PBEsol run on uranyl oxide (UO₃) (P6/mmm) finished: hole mass (harmonic mean over directions) = 0.807 m_e, shear modulus (Hill average) = 39.59 GPa, Young's modulus (Hill average) = 112.0 GPa, elastic constant C11 = 318.1 GPa, elastic constant C12 = 308.7 GPa
LMBJ run on K₂PdH₃Cl (Amm2) (remark: doubtful) finished: hole mass (harmonic mean over directions) = 1.681 m_e
r2SCAN run on BiOI, sheet, +1.5% biaxial strain in its plane finished: hole mass (harmonic mean over directions) = 0.531 m_e, energy relative to the unstrained cell = 4.130 meV/atom, mean in-plane stress, positive in tension = 1.760 N/m
r²SCAN+D3(BJ) run on C₁₀H₁₀F₆BrN₂P (C2/m) (remark: doubtful) finished: hole mass (harmonic mean over directions) = 2.470 m_e
rSCAN run on Ba₃GeS₄ (P4/mmm) finished: hole mass (harmonic mean over directions) = 0.388 m_e, median energy of the optical transitions = 4.147 eV
AM05 run on InAl2P2Sb (Cm) (remark: doubtful) finished: hole mass (harmonic mean over directions) = 0.241 m_e
PBEsol run on Ga₂F₃ (C2/m) (remark: doubtful) finished: hole mass (harmonic mean over directions) = 2.132 m_e
PBEsol run on B₂AsSb (R3m), at the lattice parameters of B₂PSb finished: hole mass (harmonic mean over directions) = 0.243 m_e, shear modulus (Hill average) = 110.4 GPa, Young's modulus (Hill average) = 268.5 GPa, elastic constant C11 = 316.6 GPa, elastic constant C12 = 82.59 GPa
r2SCAN run on SrSnZr2O6 (R3) (remark: doubtful: two programs disagree under PBEsol) finished: hole mass (harmonic mean over directions) = 1.272 m_e
WC run on TiSSe (I2₁2₁2₁), uniaxial [010] strain of -1% finished: hole mass (harmonic mean over directions) = 0.751 m_e
LDA run on Ne (Im-3m), +2% biaxial strain in the (001) plane (remark: doubtful) finished: hole mass (harmonic mean over directions) = 4.483 m_e
vdW-DF3-opt2 run on cubic double perovskite strontium aluminum tantalate, (110) biaxial strain, ε = +1.5% finished: hole mass (harmonic mean over directions) = 1.175 m_e
PBEsol run on t-elemental selenium finished: hole mass (harmonic mean over directions) = 0.513 m_e [measured: hole mass = 1.4 m_e (trigonal, density-of-states)]
r2SCAN run on Zn3CdGa2N2O4 (P1), -1.5% uniaxial strain along [100] finished: hole mass (harmonic mean over directions) = 0.652 m_e, energy relative to the unstrained cell = 1.784 meV/atom, uniaxial stress, positive in tension = -2.919 GPa
r2SCAN run on Al₂GeSe (I4̄2d), (001) biaxial strain, ε = -0.8% finished: hole mass (harmonic mean over directions) = 0.501 m_e, energy relative to the unstrained cell = 1.027 meV/atom, mean in-plane stress, positive in tension = -0.836 GPa
rev-vdW-DF2 run on WMo3S6Se2 (Imm2), +1.8% shear strain between [001] and [100] finished: hole mass (harmonic mean over directions) = 0.816 m_e, energy relative to the unstrained cell = 1.534 meV/atom, shear stress = 1.475 GPa